Simulation summary

Q: What does rev-vdW-DF2 give for an ordered monolayer of the aminosilane C8H21NSi (O-H* + R-SiMe2(NMe2) → O-SiMe2R* + HNMe2, R = butyl) on Si(111), with one OH on each top Si atom (coverage 2.61 molecules nm⁻², 1 per surface cell) (remark: not checked against measurements)?
A: The energy of reaction per attached molecule starting from the unfunctionalised substrate and the gas (negative if downhill) is -1.03 eV and the ΔE_rxn per unit area (vs uncoated surface + gas, negative if exothermic) is -2.7 eV/nm².

Q: What does rev-vdW-DF2 give for an ordered monolayer of the phosphonic acid C7H9O3P (R-PO(OH)2 → RPO3H* + ½ H2, R = benzyl) on (111) face of bare aluminum (coverage 4.84 molecules nm⁻², 2 per surface cell) (remark: not checked against measurements; a thicker slab binds a little more weakly)?
A: The energy of reaction per attached molecule starting from the unfunctionalised substrate and the gas (negative if downhill) is -2.63 eV and the ΔE_rxn per unit area (vs uncoated surface + gas, negative if exothermic) is -12.7 eV/nm².

Q: What does optB88-vdW on rev-vdW-DF2 geometries give for an ordered monolayer of the amine C18H39N (R-NH2 → RNH2*, R = octadecyl) on (111) face of bare rhodium (coverage 5.36 molecules nm⁻², 1 per surface cell) (remark: not checked against measurements)?
A: The energy of reaction per attached molecule starting from the unfunctionalised substrate and the gas (negative if downhill) is -2.94 eV.

Task: estimate the rev-vdW-DF2 result for an ordered monolayer of the phosphonic acid C10H6F17O3P (R-PO(OH)2 → RPO3H* + H*, R = 1H,1H,2H,2H-perfluorodecyl, H* on a surface anion) on bare α-Al2O3(1-102) (2.05 molecules per nm², 1 per cell) (remark: not checked against measurements).
Answer: energy of reaction per attached molecule starting from the unfunctionalised substrate and the gas (negative if downhill) -4.60 eV and ΔE_rxn per unit area (vs uncoated surface + gas, negative if exothermic) -9.4 eV/nm²

Task: estimate the optB88-vdW on rev-vdW-DF2 geometries result for an ordered monolayer of the phosphonic acid C18H39O3P (R-PO(OH)2 → RPO3H* + ½ H2, R = octadecyl) on bare Pd(111) (3.81 molecules per nm², 1 per cell) (remark: not checked against measurements; r2SCAN+rVV10's magnetism here may be an artefact).
Answer: energy of reaction per attached molecule starting from the unfunctionalised substrate and the gas (negative if downhill) -3.23 eV

Q: What does r2SCAN+rVV10 on rev-vdW-DF2 geometries give for an ordered monolayer of the phosphonic acid C6H7O3P (R-PO(OH)2 → RPO3H* + ½ H2, R = phenyl) on clean ZrN(100) surface (coverage 4.77 molecules nm⁻², 2 per surface cell) (remark: not checked against measurements)?
A: The energy of reaction per attached molecule starting from the unfunctionalised substrate and the gas (negative if downhill) is -4.52 eV and the φ (uncoated substrate) is 2.31 eV.

Task: estimate the BEEF-vdW on rev-vdW-DF2 geometries result for an ordered monolayer of the carboxylic acid C7H6O2 (R-COOH → RCOO* + ½ H2, R = phenyl) on (111) face of bare platinum (coverage 3.75 molecules nm⁻², 1 per surface cell) (remark: not checked against measurements).
Answer: energy of reaction per attached molecule starting from the unfunctionalised substrate and the gas (negative if downhill) -0.20 eV and φ (uncoated substrate) 5.93 eV

Task: estimate the optB88-vdW on rev-vdW-DF2 geometries result for an ordered monolayer of the amine C18H39N (R-NH2 → RNH2*, R = octadecyl) on (001) face of bare monoclinic ZrO2 (coverage 3.73 molecules nm⁻², 1 per surface cell) (remark: not checked against measurements; the surface may rebuild to a lower form).
Answer: energy of reaction per attached molecule starting from the unfunctionalised substrate and the gas (negative if downhill) -3.57 eV